Q: What does r²SCAN give for the (111) surface of L12 Pt3Sn in Pm-3m?
A: The work function is 5.20 eV.

Q: What does r²SCAN give for a (103)-oriented Ge2 La1 Pt2 surface in P4/nmm, #129?
A: The work function is 3.97 eV.

Q: What does r²SCAN give for a (311)-oriented Lu1 Os2 Zr1 surface in Fm-3m, #225?
A: The work function is 3.37 eV.

Q: What does GGA-PBE give for a (211)-oriented Co1 Sc2 surface in I4/mcm, #140 (ISPIN = 1)?
A: The work function is 2.97 eV.

Task: estimate the GGA-PBE result for a (001)-oriented B2 O1 Pt2 surface in I4/mmm, #139.
Answer: work function 7.39 eV

Task: estimate the r²SCAN result for a (100)-oriented Ca3 Cu2 Si2 surface in C2/m, #12.
Answer: work function 2.18 eV

Q: What does r²SCAN give for the (001) surface of Ag3Te2 in P4/nmm?
A: The work function is 5.34 eV.

Task: estimate the r²SCAN result for a (001)-oriented Ir2 Zn1 Zr2 surface in Immm, #71.
Answer: work function 3.23 eV

Task: estimate the GGA-PBE result for the (111) surface of PtHg2 in P4/mmm.
Answer: work function 4.50 eV

Q: What does r²SCAN give for a (001)-oriented Ba2 Na2 O10 Ta3 surface in I4/mmm, #139?
A: The work function is 2.46 eV.

Task: estimate the r²SCAN result for a (103)-oriented ThCr2Si2-type BaPd2As2 surface.
Answer: work function 3.43 eV

Q: What does r2SCAN+rVV10 give for the (111) surface of LiY2Os in Fm-3m?
A: The work function is 2.79 eV.

Q: What does GGA-PBE give for a (101)-oriented Fe1 La2 surface in P42/mnm, #136 (ISPIN = 1)?
A: The work function is 2.60 eV.

Task: estimate the GGA-PBE result for a (001)-oriented Cu1 Ge1 Mg1 surface in P4/nmm, #129.
Answer: work function 3.99 eV

Task: estimate the r2SCAN+rVV10 result for a (001)-oriented Hf2 Hg1 surface in I4/mmm, #139 (alternative termination).
Answer: work function 4.14 eV

Q: What does r²SCAN give for a (110)-oriented Dy1 Ge2 Ni1 surface in Cmcm, #63 (ISPIN = 1)?
A: The work function is 3.46 eV.

Q: What does GGA-PBE give for a (001)-oriented Ba2 Ca1 La1 Si2 surface in P-4m2, #115?
A: The work function is 1.97 eV.

Task: estimate the r²SCAN result for a (20-1)-oriented As2 Nb1 surface in C2/m, #12.
Answer: work function 4.99 eV

Task: estimate the GGA-PBE result for a (0001)-oriented Cs1 Pt2 Sn1 surface in R-3m, #166.
Answer: work function 1.81 eV

Task: estimate the GGA-PBE result for a (100)-oriented Fe1 Y2 surface in I4/mcm, #140 (ISPIN = 1).
Answer: work function 2.55 eV

Q: What does GGA-PBE give for a (110)-oriented Be2 Ir1 Pt1 surface in Fm-3m, #225?
A: The work function is 5.11 eV.

Q: What does r²SCAN give for a (112)-oriented Rh2 Si1 surface in Pnma, #62?
A: The work function is 4.70 eV.

Task: estimate the GGA-PBE result for a (211)-oriented Fe1 Zr2 surface in I4/mcm, #140 (ISPIN = 1).
Answer: work function 3.81 eV

Q: What does r2SCAN+rVV10 give for the (105) surface of YbSi2 in I41/amd?
A: The work function is 4.20 eV.